Calculated properties

Formula & Space group & System & Method & Remark & Result \\
\hline
cubic Y$_3$CdN & Pm-3m, No. 221 & - & r2SCAN+rVV10 & - & density ρ 5.88 g/cc; atomisation energy per atom 4.86 eV per atom; total DOS at the Fermi energy 0.359 per eV per atom \\
rhombohedral CsRb$_3$NaH$_5$ & R3m, No. 160 & - & r2SCAN+rVV10 & - & V/N 24.4 Å^3/atom \\
cubic Cs$_2$KScF$_6$ & Fm-3m, No. 225 & - & HSE06 & - & calculated direct band gap 9.17 eV \\
hexagonal CaPd$_5$ & P6/mmm, No. 191 & - & r2SCAN+rVV10 & - & ω$_p$,max 5.75 eV; plasma frequency anisotropy ω$_p$,max/ω$_p$,mid 1.3 \\
orthorhombic LaTiTaO$_6$ & Pna2$_1$, No. 33 & - & r2SCAN & - & formation enthalpy -3.48 eV per atom \\
orthorhombic CsTaF$_6$ & Cmmm, No. 65 & - & HSE06 & - & calculated direct band gap 8.67 eV \\
Sr2YH7 & Immm & - & rev-vdW-DF2 & - & V/N 12.8 Å^3/atom \\
ThCu2Sb2 & P-3m1 & - & HSE06 with spin-orbit coupling & - & SOC-included electronic gap at the HSE06 level 0.00 eV; signed inversion gap at the HSE06 level (positive if normal, negative if inverted) -0.16 eV; HSE06 topological band gap 0.00 eV \\
orthorhombic KNd$_2$CuS$_4$ & Cmcm, No. 63 & - & HSE06 & 4f levels left out & calculated direct band gap 1.86 eV \\
TiTa6W & R3m & - & PBEsol & - & coherence length ξ of the defect-free superconductor 36 nm; electron–phonon coupling constant times mean square phonon energy 245 meV²; ω$_{log}$ 14.4 meV \\
Na2CdBi & Fm-3m & - & r2SCAN & - & magnetization M 0.00 μB per atom \\
tetragonal WReAl & P4/nmm, No. 129 & - & r2SCAN & - & V/N 14.8 Å^3/atom \\
tetragonal Th$_5$SbTe$_4$ & I4/m, No. 87 & compare: mixture & RPBE & - & E$_g$ (RPBE) 0.00 eV \\
rhombohedral NaCd$_3$SbO$_6$ & R-3c, No. 167 & element: Sb & r2SCAN, harmonic & - & softest optical mode frequency at the Γ point (r2SCAN, negative for an unstable mode) -27 1/cm; r2SCAN wavenumber of the highest optical mode at Γ excluding the non-analytical term 686 1/cm; softest cell-doubling zone-boundary phonon in r2SCAN (imaginary frequencies given as negative) 27 1/cm; r2SCAN most negative phonon frequency (0 if no imaginary modes) -27 1/cm; maximum phonon frequency (r2SCAN) 686 1/cm \\
CaY2Te2Br4 & C2/m & - & r2SCAN & - & V/N 36.1 Å^3/atom \\
tetragonal CsB(OH)$_4$·2H$_2$O & P-42$_1$c, No. 114 & - & r2SCAN & - & magnetization M 0.00 μB per atom \\
triclinic CaGa$_2$Ge$_2$O$_8$ & P-1, No. 2 & - & r2SCAN & - & m$_e$* 0.36 m_0 \\
trigonal Tl$_4$Ca$_2$O$_3$ & P-3m1, No. 164 & - & r2SCAN & - & formation enthalpy -1.63 eV per atom \\
UMoCo2 & P2221 & - & r2SCAN, from the Fermi surface & - & directionally averaged Drude plasma energy 1.72 eV \\
orthorhombic NaTiO(BO$_3$) & Pnma, No. 62 & - & r2SCAN & - & ε$_∞$ 3.83; wavenumber of the lowest optical phonon at the Γ point -9 1/cm; top of the phonon spectrum at Γ with the LO–TO correction applied 1362 1/cm \\
monoclinic LiBaCoH$_6$ & Cm, No. 8 & - & r2SCAN & - & formation enthalpy -0.44 eV per atom \\
rhombohedral BaBiO$_3$ & R-3, No. 148 & - & r2SCAN & - & electron density-of-states effective mass 0.58 m_0; lightest principal electron mass 0.23 m_0; largest principal value of the conduction-band effective mass tensor 0.33 m_0; CB to CB+1 separation ΔE at the CBM k-point 4.38 eV; m*$_{DOS}$,h 4.02 m_0; lowest hole effective mass in any crystal direction 0.66 m_0 \\
rhombohedral PdRhO$_2$ & R-3m, No. 166 & - & phonons alone in r2SCAN, at 300 K & - & electron mean free path at 300 K 19.4 nm \\
cubic Ba$_2$PdHg & Fm-3m, No. 225 & - & isotropic Eliashberg theory in PBEsol & - & superconducting T$_c$ within the isotropic approximation to Eliashberg theory 1.3 K \\